Computed values

Within DFT (r2SCAN), Heusler MnRh2Sn(110) surface (Fm-3m) (6.6 Å film) (remark: doubtful: it includes the strain energy of another functional's geometry) is found to have a surface energy of 1.6 J/m².

Within DFT (PBEsol), the (100) surface of Ni2InSb (Pmn21) (5.8 Å film) is found to have a surface energy of 1.3 J/m².

C11b Zr2Pd(100) surface (8.3 Å film) was studied in MACE-MPA-0 (machine-learned potential), where its surface energy equals 1.8 J/m².

Within DFT (PBEsol), the (100) surface of InAl2P3 (Imm2) (4.0 Å film) is found to have a surface energy of 0.7 J/m².

Within SevenNet-l3i5 (machine-learned potential), gamma-tin(II) fluoride(001) surface (P41212) (6.2 Å film) (remark: doubtful) is found to have a surface energy of 0.3 J/m².

In2Bi(11-20) surface (P-6m2) (8.1 Å film) was studied in DFT (PBE), where its surface energy equals 0.3 J/m².

In2AlAs2Sb(010) surface (Imm2) (8.6 Å film) was studied in DFT (r2SCAN), where its surface energy equals 0.6 J/m².

Within PET-MAD-S 1.6 (machine-learned potential), In3Al2As2Sb3(100) surface (Imm2) (6.7 Å film) is found to have a surface energy of 0.6 J/m².